ZnIn2 [Fm-3m], Cd substituting for In, 1 in 16
functional: vdW-DF-cx
remark: doubtful: it includes the strain energy of another functional's geometry
substitution energy E_sub: 0.05 eV

tetragonal YSi3 [I4/mmm, tetragonal], Sc incorporated on the Y sublattice (17-fold site), substituted fraction x = 1/8
functional: PET-OMat-S (machine-learned potential)
substitution energy E_sub: 0.42 eV

Ti3TaN [Pm-3m], S substituting for N, 1 in 8
functional: r2SCAN-L
remark: doubtful: it includes the strain energy of another functional's geometry
substitution energy E_sub: 2.14 eV

UNi4Zn [F-43m], Lu substituting for U, 1 in 4
functional: r2SCAN-L
remark: doubtful: it includes the strain energy of another functional's geometry
substitution energy E_sub: -0.90 eV

tetragonal PdZn8 [I4/mmm, tetragonal], Ag incorporated on the Zn sublattice (next to 2 Pd and 10 Zn), substituted fraction x = 1/24
functional: r²SCAN
substitution energy E_sub: -0.12 eV

InGa3 [P4mm], Mg substituting for In, 1 in 8
functional: PBEsol+D3
remark: doubtful: it includes the strain energy of another functional's geometry
substitution energy E_sub: -0.53 eV

ScBiRu2O6 [R3], Mg substituting for Sc, 1 in 4
functional: r²SCAN
substitution energy E_sub: 2.57 eV

LaRhGa5 [P4/mmm], In substituting for Ga (12-fold site), 1 in 20
functional: GGA-PBEsol
substitution energy E_sub: 0.12 eV